{"formula": "TiSiC2", "sg": "R3m", "case": "under uniaxial strain of +1.6% in the [0001] direction, other dimensions fixed", "xc": "DFT (PBE)", "theoretical energy band gap [eV]": 1.24}
{"formula": "zirconium tin platinum sulfide Zr2SnPtS8", "case": "freestanding sheet", "xc": "DFT (PBE)", "electron affinity (EA) [eV]": 5.46}
{"formula": "Mg4PbSiO8", "sg": "F-43m", "case": "(111) plane strained biaxially by +1%", "xc": "MACE-MPA-0 (machine-learned potential)", "strain energy per atom [meV/atom]": 1.969, "⟨σ∥⟩ (tension positive) [GPa]": 2.784}
{"formula": "cadmium zinc sulfide CdZn2S3", "sg": "Imm2", "case": "(100) plane strained biaxially by +1%", "xc": "DFT (PBE)", "lowest zone-center optical phonon frequency (negative if imaginary) [cm^-1]": 62.59, "average ε∞": 6.079, "polarization-averaged long-wavelength refractive index": 2.466}
{"formula": "RuGe", "sg": "F-43m", "xc": "DFT (PBEsol)", "calculated density [g/cm3]": 7.245, "average nearest-neighbor distance [angstrom]": 2.347, "a-axis length [angstrom]": 5.420, "min. NN distance for Ru [angstrom]": 2.347}
{"formula": "hafnium titanium copper germanide HfTiCu2Ge2", "sg": "I4mm", "xc": "DFT (PBEsol)", "volume [Å³/atom]": 15.0}
{"formula": "W3MoSe4Te4", "sg": "Pm", "case": "uniaxially strained by -2.4% along [100]", "xc": "rev-vdW-DF2", "orientationally averaged effective hole mass (harmonic average) [m0]": 0.588, "strain energy per atom [meV/atom]": 6.337, "tension-positive uniaxial stress [GPa]": -3.649}
{"formula": "SiWO5", "sg": "I4mm", "xc": "DFT (PBE)", "theoretical energy band gap [eV]": 1.66}